First-principles data

TiSn2O6 (P4_2/mnm)
functional: DFT-PBE
bulk modulus: 184 GPa

BeWN2 (R3m)
functional: r²SCANh
calculated band gap: 1.9 eV